First-principles data

Compound  Space group  Theory  Remark  Bulk modulus B0 [GPa]  experiment
Sr2CdI6  P-31m  rVV10  -  15  -
VCaO2H  P4/mmm  SOGGA  not the ground state; doubtful  163  -
GaCuGe  F-43m  LDA  -  105  -
Pd2InTlF6  Fm-3m  SevenNet-0 (machine-learned potential)  -  63  -
Cu2HfY3  P4/mmm  PBEsol  -  75  -
AlYO3  Pmc2_1  PBEsol  -  139  AlYO3 (GdFeO3-type perovskite, Pnma): bulk modulus 192 GPa (isothermal, from high-pressure compression)
Nb2Mg4O9  P6_3/m  PBEsol  -  127  -
ZnCd2SeTe2  I-4m2  PBEsol  -  47  -
SiO2  C2221  PBEsol  -  19  SiO2 (amorphous, fused silica): bulk modulus 37 GPa (298 K, adiabatic)
Mn5CoPt2  I4/mmm  PBEsol  doubtful  217  -
PbGe2S6  Fdd2  r2SCAN  -  13  -
Al3Sr2Ge  R-3m  MACE-MPA-0 (machine-learned potential)  -  47  -
Hf2CN4  P-3m1  PET-OMat-S (machine-learned potential)  -  168  -
Pt4NbV3  I4/mmm  SevenNet-0 (machine-learned potential)  -  250  -
GaPS2Se2  C2  PET-OMAD-S+D3(BJ) (machine-learned potential)  doubtful: it relaxed to a cell whose proportions differ from the given one's by over 8%  30  -
ScIn2YN4  C2/m  PBEsol  -  182  -
Ti2ZrTaN4  Pmm2  SevenNet-l3i5 (machine-learned potential)  -  314  -
SnSi11  Pmm2  PBEsol  -  87  -
Ti2InSb3  P-4m2  PBEsol  -  94  -
MnPdNi4  F-43m  MACE-MPA-0 (machine-learned potential)  -  164  -
SnAlAgTe4  I-4  LDA  -  33  -
CsGeF3  R3c  SevenNet-0 (machine-learned potential)  -  12  -
KCdSbCl6  P312  HSE06  -  14  -
LaNiRuGe2  I-4m2  PBEsol  -  125  -